{"formula": "freestanding (110)-oriented tetragonal Hf₀.₅Zr₀.₅O₂ (P42/nmc) thin film with a thickness of 6 cation layers", "case": "hkl for a 3.6 × 3.6 × 5.2 Å cell, Hf/Zr planes alternating, 1 × (O → NH) per face per 26 Å²", "xc": "PBEsol on r2SCAN+rVV10 geometries", "remark": "not checked against measurements; the bare film is only metastable; it may have no barrier to the lower form; only metastable", "surface functionalization energy per O replaced by NH (from the bare film, reactant NH₃, byproduct H₂O, negative if downhill) [eV]": 0.839}